* α-quartz SiO2 (P3221), C on Si's site next to interstitial Na, in its lowest form at each charge: HSE06 (remark: not checked against measurements) formation energy relative to the unstrained crystal at -1.5% hydrostatic volume strain, charge +1, Fermi energy at the valence band edge -84 meV, formation energy relative to the unstrained crystal at +1.5% hydrostatic volume strain, charge +1, Fermi energy at the valence band edge 100 meV, change in defect formation energy at -2% biaxial strain in the (001) plane for charge state +1, with the Fermi level at the VBM -132 meV, change in defect formation energy at +2% biaxial strain in the (001) plane for charge state +1, with the Fermi level at the VBM 238 meV, formation energy at -1% strain under [100] uniaxial stress relative to the unstrained crystal, charge state +1, energetically most favourable orientation, Fermi level at the valence band maximum -76 meV, formation energy at +1% strain under [100] uniaxial stress relative to the unstrained crystal, charge state +1, energetically most favourable orientation, Fermi level at the valence band maximum 29 meV
* 4H-SiC (P6_3mc), As_Si–Cl_C pair, ground-state structure at each charge state q: HSE06 (remark: not checked against measurements) formation energy relative to the unstrained crystal at -1.5% hydrostatic volume strain, charge +1, Fermi energy at the valence band edge 346 meV, formation energy relative to the unstrained crystal at +1.5% hydrostatic volume strain, charge +1, Fermi energy at the valence band edge -341 meV, change in defect formation energy at -2% biaxial strain in the (001) plane for charge state +1, with the Fermi level at the VBM 829 meV, change in defect formation energy at +2% biaxial strain in the (001) plane for charge state +1, with the Fermi level at the VBM -707 meV, formation energy at -1% strain under [100] uniaxial stress relative to the unstrained crystal, charge state +1, energetically most favourable orientation, Fermi level at the valence band maximum 200 meV, formation energy at +1% strain under [100] uniaxial stress relative to the unstrained crystal, charge state +1, energetically most favourable orientation, Fermi level at the valence band maximum -132 meV
* m-HfO2, Mg_Hf–Sc_Hf pair, ground-state structure at each charge state q: HSE06 (remark: the supercell may bias an open shell's anisotropy; not checked against measurements) formation energy relative to the unstrained crystal at -1.5% hydrostatic volume strain, defect charge 0 22 meV, formation energy relative to the unstrained crystal at +1.5% hydrostatic volume strain, defect charge 0 -10 meV, E_form(ε_biax = -2%) − E_form(ε_biax = 0), (001) plane, q = 0 -29 meV, E_form(ε_biax = +2%) − E_form(ε_biax = 0), (001) plane, q = 0 -66 meV, formation energy relative to the unstrained crystal at -1% strain under [100] uniaxial stress, defect charge 0 55 meV, formation energy relative to the unstrained crystal at +1% strain under [100] uniaxial stress, defect charge 0 -54 meV
* wurtzite ZnO (P63mc), In on Zn's site next to N on O's site, in its lowest form at each charge: HSE06 (remark: not checked against measurements) formation energy relative to the unstrained crystal at -1.5% hydrostatic volume strain, charge +1, Fermi energy at the valence band edge 134 meV, formation energy relative to the unstrained crystal at +1.5% hydrostatic volume strain, charge +1, Fermi energy at the valence band edge -131 meV, change in defect formation energy at +2% biaxial strain in the (001) plane for charge state +1, with the Fermi level at the VBM -317 meV, formation energy at -1% strain under [100] uniaxial stress relative to the unstrained crystal, charge state +1, energetically most favourable orientation, Fermi level at the valence band maximum 58 meV, formation energy at +1% strain under [100] uniaxial stress relative to the unstrained crystal, charge state +1, energetically most favourable orientation, Fermi level at the valence band maximum -33 meV
* alpha-Al2O3 (R-3c), Hf on Al's site next to a vacancy of Al, in its lowest form at each charge: HSE06 (remark: the supercell may bias an open shell's anisotropy; not checked against measurements) formation energy relative to the unstrained crystal at -1.5% hydrostatic volume strain, charge -1, Fermi energy at the valence band edge 316 meV, formation energy relative to the unstrained crystal at +1.5% hydrostatic volume strain, charge -1, Fermi energy at the valence band edge -323 meV, change in defect formation energy at -2% biaxial strain in the (001) plane for charge state -1, with the Fermi level at the VBM 300 meV, change in defect formation energy at +2% biaxial strain in the (001) plane for charge state -1, with the Fermi level at the VBM -655 meV, formation energy at -1% strain under [100] uniaxial stress relative to the unstrained crystal, charge state -1, energetically most favourable orientation, Fermi level at the valence band maximum -5 meV, formation energy at +1% strain under [100] uniaxial stress relative to the unstrained crystal, charge state -1, energetically most favourable orientation, Fermi level at the valence band maximum -142 meV
* GaN, Ca_Ga–Li_i pair, ground-state structure at each charge state q: HSE06 (remark: not checked against measurements) formation energy relative to the unstrained crystal at -1.5% hydrostatic volume strain, charge +1, Fermi energy at the valence band edge 272 meV, formation energy relative to the unstrained crystal at +1.5% hydrostatic volume strain, charge +1, Fermi energy at the valence band edge -269 meV, change in defect formation energy at -2% biaxial strain in the (001) plane for charge state +1, with the Fermi level at the VBM 710 meV, change in defect formation energy at +2% biaxial strain in the (001) plane for charge state +1, with the Fermi level at the VBM -576 meV, formation energy at -1% strain under [100] uniaxial stress relative to the unstrained crystal, charge state +1, energetically most favourable orientation, Fermi level at the valence band maximum 136 meV, formation energy at +1% strain under [100] uniaxial stress relative to the unstrained crystal, charge state +1, energetically most favourable orientation, Fermi level at the valence band maximum -98 meV
* beta-Ga2O3 (C2/m), Ca_Ga–H_i pair, ground-state structure at each charge state q: HSE06 (remark: the supercell may bias an open shell's anisotropy; not checked against measurements) formation energy relative to the unstrained crystal at -1.5% hydrostatic volume strain, charge +1, Fermi energy at the valence band edge 232 meV, formation energy relative to the unstrained crystal at +1.5% hydrostatic volume strain, charge +1, Fermi energy at the valence band edge -240 meV, change in defect formation energy at +2% biaxial strain in the (001) plane for charge state +1, with the Fermi level at the VBM -419 meV, change in defect formation energy at -1% strain under uniaxial stress along [100], charge state +1, Fermi level at the VBM 80 meV, change in defect formation energy at +1% strain under uniaxial stress along [100], charge state +1, Fermi level at the VBM -76 meV
* Si, B_Si–S_Si pair, ground-state structure at each charge state q: HSE06 formation energy relative to the unstrained crystal at -1.5% hydrostatic volume strain, defect charge 0 -122 meV, formation energy relative to the unstrained crystal at +1.5% hydrostatic volume strain, defect charge 0 112 meV, ΔE_f at -2% biaxial strain in the (001) plane, lowest-energy defect orientation, q = 0 -238 meV, ΔE_f at +2% biaxial strain in the (001) plane, lowest-energy defect orientation, q = 0 155 meV, ΔE_form (-1% strain, uniaxial stress ∥ [110], q = 0, most stable orientation) -97 meV, ΔE_form (+1% strain, uniaxial stress ∥ [110], q = 0, most stable orientation) -9 meV
* ordered Hf0.5Zr0.5O2 (Pc), Al_Zr–Ta_Hf pair, atomically ordered alloy, global-minimum geometry for each charge state q: HSE06 (remark: not checked against measurements) formation energy relative to the unstrained crystal at -1.5% hydrostatic volume strain, defect charge 0 -136 meV, formation energy relative to the unstrained crystal at +1.5% hydrostatic volume strain, defect charge 0 110 meV, E_form(ε_biax = -2%) − E_form(ε_biax = 0), (001) plane, q = 0 -312 meV, E_form(ε_biax = +2%) − E_form(ε_biax = 0), (001) plane, q = 0 95 meV, formation energy relative to the unstrained crystal at -1% strain under [100] uniaxial stress, defect charge 0 9 meV, formation energy relative to the unstrained crystal at +1% strain under [100] uniaxial stress, defect charge 0 -31 meV